First-principles data

crystal, case, theory, remark, result
a-Ga-Zn-O (cation ratio Ga:Zn = 1:2), "O atom (bonded to 1 Ga and 3 Zn; 2.70 Å from the defect) at an O vacancy holding one H (charge +1; as H on metal; the missing O was bonded to 2 Ga and 1 Zn; nearest metals Ga at 2.1 Å, Zn at 2.3 Å, Ga at 2.4 Å, Ga at 3.0 Å and Zn at 3.2 Å)", LAK on r2SCAN geometries, "such values missed their lab check; a learned potential made the glass; includes a lasting rearrangement of the glass; the sign means little, as η is near 1", NQCC C_Q for ¹⁷O -1.43 MHz
"In-Ga-Zn oxide (amorphous, 3:2:1 metal atomic ratio)", "O atom (bonded to 2 Ga and 1 Zn; 3.32 Å from the defect) at an O vacancy (charge +2; the missing O was bonded to 2 In, 1 Ga and 1 Zn; nearest metals Ga at 2.0 Å, In at 2.1 Å, Zn at 2.2 Å, In at 2.2 Å and In at 3.4 Å)", HSE06 on r2SCAN geometries, such values missed their lab check; a learned potential made the glass, NQCC C_Q for ¹⁷O 5.95 MHz
a-In-Zn-O (cation ratio In:Zn = 1:3), "O atom (bonded to 1 In and 3 Zn; 3.12 Å from the defect) at interstitial H (charge -1; as H on metal; nearest metals Zn at 1.6 Å, In at 1.9 Å, Zn at 2.4 Å, Zn at 3.1 Å and Zn at 3.4 Å)", HSE06 on r2SCAN geometries, such values missed their lab check; a learned potential made the glass; usually not the lowest form at this charge, NQCC C_Q for ¹⁷O -3.97 MHz
amorphous In-Ga-Zn oxide (In:Ga:Zn = 1:2:1), "O atom (bonded to 1 In, 1 Ga and 1 Zn; 2.90 Å from the defect) at an O vacancy holding one H (charge -1; as H on metal; the missing O was bonded to 1 In and 2 Ga; nearest metals Ga at 1.7 Å, Ga at 2.1 Å, Ga at 2.5 Å, In at 3.2 Å and In at 3.4 Å)", HSE06 on r2SCAN geometries, "such values missed their lab check; a learned potential made the glass; metals trap two of the electrons, and in HSE06 such forms are almost never as stable as charge +1; includes a lasting rearrangement of the glass", NQCC C_Q for ¹⁷O -3.82 MHz
amorphous In-Zn oxide (In:Zn = 1:2), "O atom (bonded to 1 In and 3 Zn; 3.14 Å from the defect) at interstitial H (charge -1; as H on metal; nearest metals Zn at 1.6 Å, Zn at 1.7 Å, Zn at 3.2 Å, Zn at 3.2 Å and Zn at 3.2 Å)", HSE06 on r2SCAN geometries, such values missed their lab check; a learned potential made the glass; usually not the lowest form at this charge, NQCC C_Q for ¹⁷O -1.84 MHz
"In-Ga-Zn oxide (amorphous, 2:1:1 metal atomic ratio)", "O atom (bonded to 3 In; 3.10 Å from the defect) at an O vacancy holding one H (charge -1; as H on metal; the missing O was bonded to 2 In and 1 Ga; nearest metals In at 2.0 Å, In at 2.1 Å, Ga at 2.1 Å, Zn at 2.7 Å and Zn at 3.2 Å)", DFT (r2SCAN), "such values missed their lab check; a learned potential made the glass; it may ionize in a larger cell; metals trap two of the electrons, and in HSE06 such forms are almost never as stable as charge +1", NQCC C_Q for ¹⁷O 5.33 MHz; quadrupolar asymmetry 0.05
"In-Ga-Zn oxide (amorphous, 5:1:3 metal atomic ratio)", "O atom (bonded to 2 Ga and 1 Zn at 1.89 to 2.03 Å), defect-free, melt-quenched sample 5", DFT (r2SCAN), such values missed their lab check; a learned potential made the glass, NQCC C_Q for ¹⁷O 3.38 MHz; quadrupolar asymmetry 0.55
non-crystalline Ga2O3, "O atom (bonded to 3 Ga; 3.34 Å from the defect) at an O vacancy (charge +2; the missing O was bonded to 2 Ga; nearest metals Ga at 2.5 Å, Ga at 2.9 Å, Ga at 3.2 Å, Ga at 3.4 Å and Ga at 3.6 Å)", HSE06 on r2SCAN geometries, such values missed their lab check; a learned potential made the glass; includes a lasting rearrangement of the glass, NQCC C_Q for ¹⁷O 5.90 MHz
"In-Ga-Zn oxide (amorphous, 1:4:1 metal atomic ratio)", "O atom (bonded to 1 In and 2 Ga at 1.88 to 2.05 Å), defect-free, melt-quenched sample 3", HSE06 on r2SCAN geometries, such values missed their lab check; a learned potential made the glass, NQCC C_Q for ¹⁷O 5.40 MHz
a-In-Ga-O (cation ratio In:Ga = 3:1), "O atom (bonded to 3 In; to 3 In and 1 Ga without the defect; 3.20 Å from the defect) at an O vacancy (charge +2; the missing O was bonded to 2 In and 2 Ga; nearest metals Ga at 2.2 Å, Ga at 2.3 Å, In at 2.3 Å, In at 2.4 Å and Ga at 3.6 Å)", LAK on r2SCAN geometries, such values missed their lab check; a learned potential made the glass, NQCC C_Q for ¹⁷O 4.39 MHz
amorphous In-Ga-Zn oxide (In:Ga:Zn = 2:1:2), "O atom (bonded to 1 In and 2 Zn; to 2 In and 1 Zn without the defect; 3.25 Å from the defect) at an O vacancy with one H 3.2 Å away (charge -1; as H on metal; the missing O was bonded to 1 In, 1 Ga and 2 Zn; the metals nearest to the vacant site are Ga at 1.5 Å, In at 1.9 Å, Zn at 2.2 Å, In at 3.0 Å and In at 3.6 Å)", LAK on r2SCAN geometries, "such values missed their lab check; a learned potential made the glass; metals trap two of the electrons, and in HSE06 such forms are almost never as stable as charge +1", NQCC C_Q for ¹⁷O -2.10 MHz
amorphous In2O3, "O atom (bonded to 3 In at 2.07 to 2.23 Å) (the higher in coupling of 2 such), defect-free, quenched sample 6", DFT (r2SCAN), such values missed their lab check; a learned potential made the glass, NQCC C_Q for ¹⁷O 5.78 MHz; quadrupolar asymmetry 0.08
a-Ga-Zn-O (cation ratio Ga:Zn = 1:1), "O atom (bonded to 2 Ga and 1 Zn at 1.81 to 1.95 Å), defect-free, melt-quenched sample 8", HSE06 on r2SCAN geometries, such values missed their lab check; a learned potential made the glass, NQCC C_Q for ¹⁷O 5.95 MHz
"In-Ga-Zn oxide (amorphous, 3:1:1 metal atomic ratio)", "O atom (bonded to 3 In; 3.14 Å from the defect) at interstitial H (charge -1; as a hydroxyl; nearest metals Zn at 2.6 Å, In at 2.9 Å, In at 2.9 Å, Ga at 3.0 Å and In at 3.1 Å)", HSE06 on r2SCAN geometries, "such values missed their lab check; a learned potential made the glass; it may ionize in a larger cell; metals trap two of the electrons, and in HSE06 such forms are almost never as stable as charge +1", NQCC C_Q for ¹⁷O 5.41 MHz
"In-Ga-Zn oxide (amorphous, 4:2:3 metal atomic ratio)", "O atom (bonded to 3 In; 3.11 Å from the defect) at an O vacancy with one H 2.7 Å away (charge -1; as H on metal; the missing O was bonded to 1 In, 1 Ga and 1 Zn; the metals nearest to the vacant site are Zn at 1.8 Å, In at 1.8 Å, In at 2.8 Å, In at 2.9 Å and Ga at 3.1 Å)", HSE06 on r2SCAN geometries, "such values missed their lab check; a learned potential made the glass; metals trap two of the electrons, and in HSE06 such forms are almost never as stable as charge +1", NQCC C_Q for ¹⁷O 3.85 MHz
"In-Ga-Zn oxide (amorphous, 1:1:4 metal atomic ratio)", "O atom (bonded to 1 Ga and 2 Zn; 3.57 Å from the defect) at an O vacancy (charge +2; the missing O was bonded to 4 Zn; nearest metals Zn at 1.9 Å, Zn at 2.0 Å, Zn at 2.2 Å, Zn at 2.5 Å and Zn at 3.4 Å)", DFT (r2SCAN), such values missed their lab check; a learned potential made the glass; includes a lasting rearrangement of the glass, NQCC C_Q for ¹⁷O -3.05 MHz; quadrupolar asymmetry 0.84